Calculated properties

Task: estimate the hybrid DFT (HSE06) result for the W-vacancy pair (W<sub>In</sub>–v<sub>In</sub>) in InGaZnO<sub>4</sub> (space group P2/m, monoclinic) (Ga and Zn ordered in rows, charge +2, spin 1, on the In site with 6 O at a mean 2.19 Å and the In site with 6 O at a mean 2.19 Å, about C2 symmetry, nucleus: W with 6 O at 1.80 to 2.07 Å, part of the defect, 5.2 Å from the atom with the most spin) (remark: transition-metal guests' couplings missed their lab check; the isotropic part lacks core polarization; in a test radical the isotropic part was over 25% off the all-electron value).
Answer: axial hyperfine parameter b for ¹⁸³W (with A∥ = a + 2b) 0.01 MHz

Task: estimate the hybrid DFT (HSE06) result for W on Hf's site in monoclinic HfO2 (space group P21/c) (charge -1, spin 3/2, about C1 symmetry, nucleus: W with 7 O at 2.03 to 2.72 Å, part of the defect and with the most spin) (remark: transition-metal guests' couplings missed their lab check; the orbital term is left out, and may be large; the isotropic part lacks core polarization; in a test radical the isotropic part was over 25% off the all-electron value).
Answer: axial hyperfine parameter b for ¹⁸³W (with A∥ = a + 2b) 1.74 MHz

Task: estimate the DD-PBE0 on HSE06 geometries result for W on Si's site in 4H-SiC (space group P63mc) (4H polytype, charge -1, spin 3/2, on the hexagonal site of Si, about C3v symmetry, nucleus: W with 4 C at 2.03 to 2.09 Å, part of the defect and with the most spin) (remark: transition-metal guests' couplings missed their lab check; the orbital term is left out, and may be large; the isotropic part lacks core polarization).
Answer: axial hyperfine parameter b for ¹⁸³W (with A∥ = a + 2b) 12.0 MHz